Within PBEsol, the band of the O-H stretch of hydrogen-bonded OH bonded to Si (one mode per cell) at the reacting site after the step O-HfCl3* + O → O-HfOCl2* + Cl (earlier: HfCl4 binds at O-H and loses Cl as HCl) on hydroxylated (101) face of α-cristobalite SiO₂ with 4.9 OH nm⁻² present as single silanols (1.6 nm² cell) (remark: the product may have lower forms) is found to have an average length of the stretching bonds of 1.013 Å.
Within r²SCAN, scandium diffusion by exchange with a vacancy in Cu (Fm3̄m, #225) (on Cu's site, paired with a vacancy of Cu) (remark: this method missed its lab check on differences between solutes) is found to have a Q with thermal equilibrium vacancies of 1.61 eV and a Q at fixed vacancy concentration of 0.45 eV.
Within transition-state theory on r2SCAN+rVV10, Ni/Al(110) (single adatom) (remark: this method missed its lab check on barriers; the adatom is metastable, as it's lower once it enters or rearranges the surface) is found to have a single-path hopping rate in the most favorable direction at 25 °C of 7.7 s⁻¹, a single-path hopping rate in the most favorable direction at 100 °C of 1800 s⁻¹, a single-path hopping rate in the most favorable direction at 250 °C of 860000 s⁻¹ and a single-path hopping rate in the most favorable direction at 400 °C of 2.7e+07 s⁻¹.
Within r²SCAN, Se at the Σ5 (210)[001] symmetric tilt grain boundary in bcc Mo (substituting for Mo 0.3 Å from the boundary plane, one solute atom per 0.89 nm²) (remark: this method missed its lab check) is found to have an E_seg relative to a substitutional site in bulk Mo (negative if bound) of -1.87 eV.
Within PBEsol, a cluster of 4 Nb atoms on the bare TiC(100) surface (lowest form found, unreacted with the surface) (remark: the same calculation in r2SCAN+rVV10 missed its lab check; rests on an intact structure that is metastable against reacting with the surface) is found to have an energy cost of splitting off one atom as an isolated adatom of 1.78 eV.
Al3 Nb1 (I4/mmm, #139) (D022 structure, in hydrostatic tension) was studied in r²SCAN, where its energy change ΔE from the unstrained state at 12% average linear strain equals 610.4 meV per atom, its energy change ΔE from the unstrained state at 14% average linear strain equals 783.7 meV per atom, its energy change ΔE from the unstrained state at 16% average linear strain equals 965.6 meV per atom, its energy change ΔE from the unstrained state at 18% average linear strain equals 1153.1 meV per atom and its energy change ΔE from the unstrained state at 20% average linear strain equals 1343.1 meV per atom.
Within optB86b-vdW on r2SCAN geometries, dissolved Ga in ZrN (Fm-3m) (rich limits set by the pure elements or spontaneous vacancies, ignoring other compounds) (remark: not checked against measurements) is found to have an equilibrium interstitial diffusion activation energy Q in the Zr-rich limit, measured from its lowest-energy site of 7.85 eV and an equilibrium interstitial diffusion activation energy Q in the N-rich limit, measured from its lowest-energy site of 9.56 eV.
A Zn atom (bonded to 4 O at 1.88 to 2.06 Å) in amorphous In-Zn oxide (In:Zn = 2:1) (defect-free, quenched sample 8) was studied in r²SCAN (remark: such values missed their lab check; a learned potential made the glass), where its nuclear quadrupole coupling constant C_Q of ⁶⁷Zn equals -22.9 MHz and its electric-field-gradient (EFG) asymmetry η equals 0.71.